Simulation summary

When Zn₃Te₂Se (Imm2, orthorhombic) is calculated with DFT (r2SCAN), the V/N is 26.5 A^3/atom. We ran r2SCAN+rVV10 on the (010) surface of Ga₄Te₃ (Pnnm, orthorhombic) and found that its ionization potential is 4.77 eV. When Ba₄Cu₂Sc₂O₉ (Fmmm, orthorhombic) is calculated with r2SCAN+U, the modulus of rigidity (G) is 47 GPa and the Young's modulus E is 122 GPa. We ran G₀W₀@r2SCAN on In₄GeBi₂Te (I4̄2m, tetragonal) (remark: a lower bound) and found that its G0W0 electron lifetime at 2 eV is 32.9 fs and its G0W0 electron inelastic mean free path at 2 eV is 15.1 nm. When the (102) surface of HfGeTe₃ (Pnma, orthorhombic) is calculated with r2SCAN+rVV10, the surface energy σ is 0.21 J/m². We ran r2SCAN+rVV10 on Cd₃TeSe₂ (Cc, monoclinic) and found that its magnetic moment is 0.00 μB/atom. We ran r2SCAN+U, with HSE06's ε∞ on NaMnVO₄ (Pnma, orthorhombic) and found that its total (electronic + ionic) dielectric constant is 15.9. When Al₂MoO₆ (P4₂/mnm, tetragonal) is calculated with DD-RSH-CAM with spin-orbit coupling, the theoretical bandgap is 3.05 eV. When the (112) surface of GaVO4 (Cmcm) is calculated with DFT (r2SCAN), the surface energy σ is 0.58 J/m². We ran r2SCAN+U, with HSE06's ε∞ on Ca₂Mo₃O₈ (P1̄, triclinic) and found that its top of the phonon spectrum at Γ with the LO–TO correction applied is 739 1/cm and its maximum refractive index n over all polarization directions is 2.32. We ran r2SCAN's bands fitted to HSE06's (with spin-orbit coupling) on W₃Se₅S (C2/m, monoclinic) (temperature: 300, bands: hse06, carriers: holes, doping: 19) and found that its band-gap energy of the bands employed, from HSE06 with spin-orbit coupling (SOC) is 1.37 eV. We ran DFT (r2SCAN) on CdGaPS (R3m, rhombohedral) and found that its bulk elastic modulus is 72 GPa.